InGaZnO$_{4}$ in a low-density amorphous state at 5.24 g/cm³, O atom (bonded to 2 Ga and 1 Zn; 3.64 Å from the defect) at interstitial H (charge +1; as a hydroxyl; nearest metals Ga at 2.3 Å, Zn at 2.6 Å, Zn at 2.8 Å, Ga at 3.3 Å and In at 3.5 Å) by r2SCAN meta-GGA (remark: such values missed their lab check; a learned potential made the glass) -> ¹⁷O quadrupole coupling C_Q (eQV_zz/h) 5.12 MHz, quadrupole asymmetry parameter η 0.66
alpha-quartz silica, rhenium incorporated on the silicon sublattice (Re$_\text{Si}$), net spin 1 μB at charge 0 and 2 μB at charge -1, in a metastable form at charge -1 by DD-r2SCAN (remark: a lower electronic state was found; from an extrapolated curve; such barriers missed their lab check, and real ones can be far lower) -> ΔE$_{b}$ for electron capture, q = 0 (classical, from potential energy curves along the configuration coordinate) 0.39 eV
bare ruthenium(0001), tetrakis(ethylmethylamido)hafnium adsorbed on a full inhibitor layer of butanethiol (bound by BuSH → C4H9S* + ½ H2; 5.7 per nm²), less one molecule per cell,, 1.57 nm² cell, gas at 10 Pa by transition-state theory on rev-vdW-DF2//r2SCAN+rVV10 (remark: not checked against measurements; with estimated vibrations) -> base-10 logarithm of the equilibrium fractional coverage of the intact adsorbate at 250 °C, without reactions -11.4
monoclinic hafnium oxide, fluorine–nitrogen complex (F$_\text{O}$–N$_\text{O}$), charge +1, spin 1/2, on the O site with 3 Hf at a mean 2.08 Å and the O site with 3 Hf at a mean 2.08 Å, about C1 symmetry, nucleus: O with 3 Hf at 2.06 to 2.16 Å, 2.75 Å from the atom with the most spin by HSE06 hybrid DFT (remark: this charge is never the stable one) -> ¹⁷O Fermi contact term -3.81 MHz, oxygen-17 anisotropic hyperfine constant b, defined by A∥ = a + 2b -3.47 MHz, ¹⁷O NQCC 1.04 MHz, η 0.51, net unpaired spin inside the atomic Voronoi polyhedron 0.019 electrons, net s-electron spin within the atom's projector augmented-wave sphere 0.001 electrons
SiC (F-43m), Tl on Si's site at the intrinsic stacking fault on (111), charge -1 by r2SCAN (VASP) (remark: not checked against measurements; uncertain by about 0.01 eV from the potential step across the fault) -> dopant segregation energy at the site closest to the fault plane, taken from the side of the polar fault with the lower dopant energy, negative values meaning segregation is favored 0.098 eV, dopant segregation energy at the most favorable site near the fault, taken from the side of the polar fault with the lower dopant energy, negative values meaning segregation is favored -0.032 eV
2×1-reconstructed (100) face of silicon with each row consisting of identically oriented NH$_{2}$–Si–Si–H dimers, band of the bend of NH bonded to Hf and Si (mixed with the wag of NH2 bonded to Si; the lower in wavenumber of 2 such; one mode per cell) at the reacting site after the step N-H* + HfCl4 → N-HfCl3* + HCl, 1.2 nm² cell by rev-vdW-DF2 (remark: not checked against measurements; the product may have lower forms) -> infrared intensity per cell for polarization perpendicular to the surface 2.9 km/mol